DFT results

compound & system & theory & remark & core-level Zn 2p binding-energy shift (relative to its element's mean in the defect-free film) [eV] \\
\hline
amorphous-phase InGaZnO$_{4}$ & Zn atom (neighbours O at 1.96, 1.98, 2.06, 2.16 and 2.27 Å; nearest metal Ga at 2.95 Å; 2.64 Å from the defect) at interstitial H (charge +1; as a hydroxyl; nearest metals Ga at 2.3 Å, Zn at 2.6 Å, In at 2.8 Å, In at 2.9 Å and In at 3.0 Å) & r²SCAN ΔSCF & not checked against measurements; a learned potential made the glass; includes a lasting rearrangement of the glass; without the cell's charged background, about 0.2 eV higher per unit of positive charge & -0.28 \\